NbRuSr₄O₈ (space group Cmmm, no. 65); r2SCAN shifted to the HSE06 gap; long-wavelength index of refraction 2.18; optical dielectric constant 4.76; refractive index at a wavelength of 589 nm 2.03; optical birefringence (λ → ∞) 0.120; birefringence (λ = 589 nm) 0.258; absorption threshold for vertical transitions at α = 1 μm⁻¹ 1.96 eV